Computed values

[r2SCAN] ZnGaAlSe3Te [P1, no. 1]: heat of formation = -0.8 eV/atom
[MACE-MPA-0 (machine-learned potential)] W3N [P6322]: heat of formation = 0.0 eV/atom
[AM05] beryllium magnesium cadmium telluride BeMgCd2Te4 [Cm, no. 8]: heat of formation = -0.4 eV/atom
[PBEsol] Y2Ir2Ag [Immm]: heat of formation = -0.6 eV/atom
[PBEsol] vanadium ruthenium arsenide VRuAs [F-43m, no. 216]: heat of formation = -0.3 eV/atom
[HSE06] aluminium arsenate (AlAsO4) [Fd-3m, no. 227]: heat of formation = -1.8 eV/atom; vs measured: AlAsO4 (P3121): formation enthalpy -1431.1 kJ/mol (298.15 K)
[HSE06] Rh2CuAl [Fm-3m]: heat of formation = -0.7 eV/atom
[vdW-DF-cx] intermetallic WCu5 [R32, no. 155] (remark: doubtful: it includes the strain energy of another functional's geometry): heat of formation = 0.4 eV/atom
[HSE06] CsRb3H4Se4 [P1]: heat of formation = -0.8 eV/atom
[r2SCAN] CaSb2SnO6 [R3, no. 146] (remark: doubtful): heat of formation = -1.9 eV/atom
[OFR2] hafnium ruthenium nitride HfRuN [P4/nmm, no. 129]: heat of formation = -1.2 eV/atom
[SevenNet-l3i5+D3(BJ) (machine-learned potential)] InSiTe3 [P-31m, no. 162]: heat of formation = -0.2 eV/atom
[PBEsol] zirconium vanadium chromium germanide Zr4V3CrGe4 [C2/m, no. 12]: heat of formation = -0.7 eV/atom
[HSE06] Al3B2P4Sb [R3m, no. 160]: heat of formation = -0.1 eV/atom
[vdW-DF2] Rb2AsOF5 [I4mm, no. 107]: heat of formation = -2.5 eV/atom
[HSE06] MgZn4S2Se3 [R3m]: heat of formation = -1.0 eV/atom
[LDA] intermetallic Ni4In5Sn3 [P-43m, no. 215]: heat of formation = -0.2 eV/atom
[AM05] TlMnF6 [R-3] (remark: doubtful: it includes the strain energy of another functional's geometry): heat of formation = -2.1 eV/atom
[LDA] CaHfGeO5 [C2/c, no. 15] (remark: doubtful: it includes the strain energy of another functional's geometry): heat of formation = -3.1 eV/atom
[r2SCAN+rVV10] Ba2TeI2 [R-3m, no. 166]: heat of formation = -2.2 eV/atom
[SevenNet-0 (machine-learned potential)] Na2NbO3F [I4mm, no. 107]: heat of formation = -2.5 eV/atom
[r2SCAN+D3(BJ)] lanthanum aluminum silicide La2Al3Si [Pmm2, no. 25]: heat of formation = -0.6 eV/atom
[PBEsol] SnPbSSe [Cm, no. 8]: heat of formation = -0.5 eV/atom
[revTPSS] CuSnAsSb [R3m, no. 160] (remark: doubtful: it includes the strain energy of another functional's geometry): heat of formation = 0.2 eV/atom
[GAM] lanthanum lutetium yttrium oxide LaLuY2O6 [Pm, no. 6]: heat of formation = -3.0 eV/atom
[PBEsol] lanthanum ruthenium phosphide La2RuP [Amm2, no. 38]: heat of formation = -0.8 eV/atom
[HSE06] ordered In0.5Ga0.5S [I4/mcm, no. 140]: heat of formation = -0.6 eV/atom
[r2SCAN+rVV10+SOC] ScAlPAs [P3m1] (remark: doubtful: it includes the strain energy of another functional's geometry): heat of formation = -0.8 eV/atom
[HSE06] intermetallic LaNi2Sn [R-3m, no. 166]: heat of formation = -0.5 eV/atom
[BEEF-vdW] intermetallic MoCuAl [Imma, no. 74]: heat of formation = -0.2 eV/atom
[r2SCAN] intermetallic Ti3Rh2Ag [P4/mmm, no. 123]: heat of formation = -0.5 eV/atom
[SCAN+rVV10] intermetallic MnCo4Ga3 [R-3m, no. 166] (remark: doubtful: it includes the strain energy of another functional's geometry): heat of formation = -0.3 eV/atom